- InRhLi₂ (No. 216), in the unit cell of Li₂AgIn: LDA D(E) averaged from about 0.2 eV below to about 0.2 eV above EF 0.380 states/eV per atom, average vF 7.078 10⁵ m/s
- fcc Al, under 2.5 GPa: r²SCAN D(E) averaged from about 0.2 eV below to about 0.2 eV above EF 0.339 states/eV per atom, average vF 15.47 10⁵ m/s